{"formula": "Ga4Al2N3P3", "sg": "P3m1", "xc": "DFT-PBE", "remark": "doubtful: it includes the strain energy of another functional's geometry", "formation energy from the elements [eV/atom]": -0.43}
{"formula": "Ru2Pt", "sg": "Immm", "case": "V_Pt× center, 27-atom supercell", "xc": "DFT-PBEsol", "mean outward relaxation of the nearest neighbours around the defect [Å]": -0.033, "maximum host-atom displacement Δr_max [Å]": 0.121}
{"formula": "IrNiSi2", "sg": "Pmm2", "xc": "SevenNet-0 (machine-learned potential)", "G_VRH [GPa]": 56.95, "Hill-averaged Young's modulus [GPa]": 157.8, "Hill-averaged Poisson ratio": 0.385, "longitudinal wave speed c_L in a polycrystal [km/s]": 5.538, "polycrystalline shear wave velocity [km/s]": 2.391, "elastic Debye temperature θ_D [K]": 343.8}
{"formula": "GaAl4PSb4", "sg": "R3m", "case": "(11-20)-oriented surface, 6.4 Å thin film", "xc": "DFT-PBE", "conduction band minimum below the vacuum level [eV]": 4.75}
{"formula": "Cd8S4Te3Se", "sg": "P3m1", "xc": "PET-OMAD-S (machine-learned potential)", "formation energy from the elements [eV/atom]": -0.49}
{"formula": "CsK2Na", "sg": "P4/mmm", "xc": "PBE+D3(BJ)", "atomic volume [A^3/atom]": 68.8}
{"formula": "Li2TaNbO6", "sg": "R3", "xc": "PET-MAD-S 1.6 (machine-learned potential)", "K_0 [GPa]": 117}
{"formula": "Sc2AlN3", "sg": "I4/mmm", "xc": "WC", "calculated E_g [eV]": 0.15}
{"formula": "MnRh", "sg": "Pm-3m", "case": "(110)-oriented surface, 4.2 Å thin film", "xc": "DFT-PBEsol", "magnetic moment per atom [μB/atom]": 2.01}
{"formula": "TlBiSeTe", "sg": "R3m", "case": "(11-20) surface, 4.4 Å film", "xc": "DFT-r2SCAN", "valence band maximum below the vacuum level [eV]": 4.92}
{"formula": "AgInGe2O6", "sg": "R-3", "case": "(11-20)-oriented surface, 5.2 Å thin film", "xc": "DFT-PBEsol", "valence band maximum below the vacuum level [eV]": 5.71}
{"formula": "nickel trialuminide (NiAl3)", "sg": "P-6m2", "case": "Cu_Ni center, 25% Cu substitution", "xc": "DFT-PBEsol", "average DOS within approximately ±0.4 eV of the Fermi level [states/eV per atom]": 0.420}
{"formula": "Si3GeSn2", "sg": "I-4m2", "case": "(100) surface, 8.3 Å film, hydrogen-capped", "xc": "DFT-PBE", "remark": "doubtful: it includes the strain energy of another functional's geometry", "surface formation energy with respect to the bulk and H2 molecules [J/m2]": 0.244}
{"formula": "2H-aluminum monophosphide", "case": "(10-10)-oriented surface, 16.8 Å thin film", "xc": "MS2", "conduction band minimum below the vacuum level [eV]": 3.75}
{"formula": "PbGe3STeSe2", "sg": "Pm", "xc": "GLLB-SC", "electron band mass [mₑ]": 0.36}
{"formula": "GeFe2O4", "sg": "I41/amd", "case": "Sb_Ge center, on 1 of 4 sublattice sites", "xc": "DFT-PBEsol", "substitution energy E_sub [eV]": 1.81}
{"formula": "Zr3Si3N8", "sg": "C2", "xc": "DFT-PBE", "electron band mass [mₑ]": 0.72}
{"formula": "CoNiB2", "sg": "Amm2", "xc": "DFT-PBE", "lattice parameter a [Å]": 2.989, "unit-cell edge length b [Å]": 2.922, "lattice constant c [Å]": 7.270}
{"formula": "ZnCdP2O7", "sg": "C2", "xc": "MACE-MPA-0+D3(BJ) (machine-learned potential)", "elastic Debye temperature θ_D [K]": 459.9}
{"formula": "Ti2CN", "sg": "R-3m", "case": "V_N× center, 32-atom supercell", "xc": "DFT-r2SCAN", "mean outward relaxation of the nearest neighbours around the defect [Å]": 0.057, "maximum host-atom displacement Δr_max [Å]": 0.064}
{"formula": "ZrTi2C3", "sg": "P-3m1", "xc": "SCAN", "average DOS within approximately ±0.4 eV of the Fermi level [states/eV per atom]": 0.140}
{"formula": "Ta2WMo3", "sg": "Amm2", "case": "(010)-oriented surface, 6.9 Å thin film", "xc": "PET-MAD-S 1.6 (machine-learned potential)", "E_surf [J/m2]": 2.91}
{"formula": "Al3PAs2", "sg": "P3m1", "case": "neutral Al vacancy (next to 3 As and 1 P), 24-atom cell, from the pure elements", "xc": "AM05", "remark": "doubtful: it includes the strain energy of another functional's geometry", "E_f [eV]": 3.95}
{"formula": "AlCl3", "sg": "C2/m", "case": "sheet, 3 layers", "xc": "PBE+rVV10L", "conduction band minimum below the vacuum level [eV]": 2.48}
{"formula": "In3PAs2", "sg": "Imm2", "case": "(010)-oriented surface, 12.7 Å thin film", "xc": "DFT (LDA)", "conduction band minimum below the vacuum level [eV]": 4.38}
{"formula": "Fe3Co3NiPd2", "sg": "P31m", "case": "(10-10)-oriented surface, 3.8 Å thin film", "xc": "DFT-PBEsol", "work function Φ [eV]": 4.63}
{"formula": "HfZrSeS2O3", "case": "sheet", "xc": "DFT-PBE", "remark": "doubtful", "conduction band minimum below the vacuum level [eV]": 4.24}
{"formula": "Al2InGa3P6", "sg": "Cm", "xc": "GFN1-xTB (tight binding)", "K_0 [GPa]": 71}
{"formula": "In2SeS", "sg": "Pmn21", "case": "(100)-oriented surface, 8.2 Å thin film", "xc": "DFT-PBEsol", "valence band maximum below the vacuum level [eV]": 5.72}
{"formula": "La3AlC", "sg": "Pm-3m", "case": "Sb substituting for Al, 1 in 8", "xc": "MACE-MPA-0 (machine-learned potential)", "substitution energy E_sub [eV]": -2.07}
{"formula": "tungsten digermanide (WGe2)", "sg": "I4/mmm", "case": "(001)-oriented surface, 8.2 Å thin film", "xc": "DFT-PBEsol", "calculated E_g [eV]": 0.00}
{"formula": "TiSnS3Se", "sg": "P3m1", "case": "Bi_Sn center, on 1 of 4 sublattice sites", "xc": "PBE+rVV10L", "remark": "doubtful: the moment doesn't fit the electron count, so bands are partly filled on this k-mesh", "total spin magnetic moment of the cell [μ_B]": 0.556, "maximum spin magnetic moment on a single atom [μ_B]": 0.061}